Formula	Space group	Case	Functional	Remark	Result
monoclinic In-Sn compound In2Sn	C2/m	-	LDA	doubtful	mean density of states in a window of roughly ±0.2 eV centred on EF 0.439 states/eV per atom
rhombohedral cobalt antimonide Co2Sb3	R-3c	(10-11) surface, t_film = 5.2 Å	HSE06	-	mean density of states in a window of roughly ±0.2 eV centred on EF 0.534 states/eV per atom
orthorhombic yttrium gold silicide YAuSi	Pnma	(001) surface, t_film = 3.9 Å	HSE06	doubtful	mean density of states in a window of roughly ±0.2 eV centred on EF 0.434 states/eV per atom
tetragonal strontium copper rhodium antimonide SrCuRhSb2	P4/nmm	(100) surface, t_film = 9.1 Å	r2SCAN	-	nearest-neighbor distance averaged over all atoms 2.713 Å; film thickness (nucleus to nucleus) 7.373 Å; minimum atomic pair distance r_min 2.549 Å
MgGeN2	P21/c	-	HSE06	-	average volume per atom 12.3 Å³ per atom
hexagonal Ba-Mg-Ag compound BaMg6Ag4	P-6m2	indium-on-magnesium substitution (In(Mg)) (11-fold site), site fraction 1/18	r2SCAN	-	cell parameter a 7.975 Å; unit cell dimension c 4.569 Å; avg. dopant–NN distance (11 neighbors) 3.107 Å; volume change per atom 0.072 %
orthorhombic Zr5C4N	Immm	neutral nitrogen-on-carbon antisite (N(C)) (site 1 of 2), 30-atom supercell	optB86b-vdW	-	mean density of states in a window of roughly ±0.4 eV centred on EF 0.186 states/eV per atom
V-phase AlSc2Si2	-	(100) surface, t_film = 13.1 Å	HSE06	doubtful: it includes the strain energy of another functional's geometry	E_surf 1.54 J m⁻²
rhombohedral Zn8STe7	R3m	neutral tellurium vacancy defect (Vac(Te)) (site 4 of 7), 48 atoms per supercell, pure elements as reference	HSE06	doubtful: the cells may differ in a second way, such as a distortion that only some of them made, so their differences needn't come from the stated change	defect formation enthalpy ΔHf 3.55 eV
RaCoO6At	P312	(11-20) surface, 10.4 Å film	PBEsol	-	E_surf 0.63 J m⁻²
tetragonal CuYOSe	P4/nmm	(100) surface, t_film = 3.8 Å	r²SCAN+D3(BJ)-ATM	-	E_surf 0.90 J m⁻²
rhombohedral Ti-Rh-Au compound Ti3Rh4Au	R-3m	neutral gold vacancy defect (Vac(Au)), 32 atoms per supercell, pure elements as reference	HSE06	doubtful: it includes the strain energy of another functional's geometry	defect formation enthalpy ΔHf 1.67 eV
PdSeO3	C2/m	-	rVV10	-	average layer-to-layer distance 5.831 Å
Rh4Pd	Immm	(001) surface, 6.7 Å film	PBEsol	-	mean density of states in a window of roughly ±0.2 eV centred on EF 2.061 states/eV per atom
tetragonal AlPt3	P4/mbm	silicon-on-platinum substitution (Si(Pt)) (site 3 of 3), site fraction 1/24	OFR2	doubtful: it includes the strain energy of another functional's geometry	substitution energy -0.58 eV
triclinic ReAgKBr5Cl	P1	-	PBEsol	-	formation energy per atom -0.76 eV per atom
orthorhombic vanadium(III) oxyfluoride	Pnma	(100) surface, t_film = 10.5 Å	PBEsol	-	E_surf 0.74 J m⁻²
Co3Pt5	P4/mmm	(110) surface, 7.6 Å film	PBEsol	-	E_surf 2.52 J m⁻²
orthorhombic AlKSTe	I2_12_12_1	-	PET-OMAD-S (machine-learned potential)	-	bulk modulus B0 25 GPa
orthorhombic magnesium zinc oxide Mg2Zn5O7	Imm2	-	r2SCAN	-	cell parameter a 3.224 Å; b 22.51 Å; unit cell dimension c 4.554 Å
orthorhombic cesium rubidium thallium antimonide CsRbTlSb	Imm2	(100) surface, t_film = 4.6 Å	PBEsol	-	E_surf 0.25 J m⁻²
TaNb4	I4/m	(001) surface, 9.8 Å film	r2SCAN	-	mean density of states in a window of roughly ±0.2 eV centred on EF 0.877 states/eV per atom
TlHBr2	-	(100)-cut slab, thickness t ≈ 7 Å (ordered-cell indices), Cl substitution at the outermost Br sites	HISS+SOC	-	calculated minimum direct band gap 3.688 eV
monoclinic ZnRb2AsH	P2_1/m	aluminum-on-zinc substitution (Al(Zn)), site fraction 1/6	LDA	doubtful: it includes the strain energy of another functional's geometry	substitution energy 0.40 eV
chalcopyrite zinc germanium nitride	-	(110) surface, t_film = 9.6 Å	PBEsol	-	valence band maximum below the vacuum level 5.89 eV
Y2RuIr3Ga4	P-4m2	-	r²SCAN+SOC	-	mean density of states in a window of roughly ±0.4 eV centred on EF 0.470 states/eV per atom
AgBi2O3F	P21/m	(010) surface, 8.9 Å film	LDA	doubtful: it includes the strain energy of another functional's geometry	E_surf 0.70 J m⁻²
tetragonal Ca-Cu compound Ca3Cu2	P4/mbm	zinc-on-copper substitution (Zn(Cu)), site fraction 1/12	PBEsol	-	substitution energy -0.30 eV
orthorhombic cobalt chromium arsenide CoCrAs2	Pmn2_1	(100) surface, t_film = 6.9 Å	LDA	-	work function Φ 4.92 eV
hexagonal tantalum cobalt germanide TaCo6Ge6	P6/mmm	(10-11) surface, t_film = 7.5 Å	r2SCAN	-	E_surf 1.62 J m⁻²
MgCd5S6	P3m1	As substituting for S (site 2 of 6), 1 in 18	LDA	-	calculated largest gap near EF 0.661 eV; calculated HOMO-LUMO energy gap ΔEHL 0.000 eV
monoclinic Sr2ZnPBi	P2_1/m	-	SevenNet-0+D3(BJ) (machine-learned potential)	-	formation energy per atom -0.83 eV per atom